r2SCAN meta-GGA gives CsSnIF2 [Cm] a net spin moment of 0.00 Bohr magnetons per atom.
r2SCAN meta-GGA predicts that intermetallic CaScAl4 [R-3m] has a net spin moment of 0.00 Bohr magnetons per atom.
HSE06 hybrid DFT gives orthorhombic CaCl2 [Pnnm] a net spin moment of 0.00 Bohr magnetons per atom.
r2SCAN meta-GGA predicts that lanthanum iridium germanide (La2Ir3Ge4) [Cmcm] has a net spin moment of 0.00 Bohr magnetons per atom.